We ran DFT-HSE06 on O on C's site next to Si on C's site in 4H-SiC (space group P63mc) (in its lowest form at each charge) (remark: not checked against measurements) and found that its lowest principal value of the elastic dipole tensor for q = +2, E_F = E_VBM (positive = expansive) is 11.5 eV, its intermediate principal component of the defect elastic dipole in charge state +2, Fermi energy at the valence-band maximum, positive for a defect that expands the host is 22.8 eV and its elastic dipole tensor, max. principal value (q = +2, E_F at VBM, > 0 for expansion) is 30.7 eV.

We ran DFT-r2SCAN on the S_O–Y_Hf pair in monoclinic HfO2 (ground-state structure at each charge state q) (remark: not checked against measurements) and found that its lowest principal value of the elastic dipole tensor for q = -1, E_F = E_VBM (positive = expansive) is 3.3 eV, its intermediate principal component of the defect elastic dipole in charge state -1, Fermi energy at the valence-band maximum, positive for a defect that expands the host is 18.3 eV and its elastic dipole tensor, max. principal value (q = -1, E_F at VBM, > 0 for expansion) is 31.2 eV.

When the F_O–Mg_Al pair in theta-Al2O3 (ground-state structure at each charge state q) is calculated with HSEsol (remark: the supercell may bias an open shell's anisotropy; not checked against measurements), the lowest principal value of the elastic dipole tensor for q = +1, E_F = E_VBM (positive = expansive) is 4.5 eV, the intermediate principal component of the defect elastic dipole in charge state +1, Fermi energy at the valence-band maximum, positive for a defect that expands the host is 10.5 eV and the elastic dipole tensor, max. principal value (q = +1, E_F at VBM, > 0 for expansion) is 10.8 eV.